First-principles data

tetragonal VCo2Ga3 [#123], (110)-oriented surface, thickness t = 7.9 Å by GGA-PBEsol → density of states within about 0.2 eV of the Fermi level 0.815 states/eV per atom
Pd3Sb2 [Ibam], (010) surface, 21.7 Å film by HSEsol → density of states within about 0.2 eV of the Fermi level 0.305 states/eV per atom
rhombohedral In5AsSb4 [#166], (11-20)-oriented surface, thickness t = 4.2 Å by GGA-PBEsol → density of states within about 0.2 eV of the Fermi level 0.269 states/eV per atom
tetragonal Ti5WZn2 [#139], (100)-oriented surface, thickness t = 9.0 Å by HSE → density of states within about 0.2 eV of the Fermi level 0.877 states/eV per atom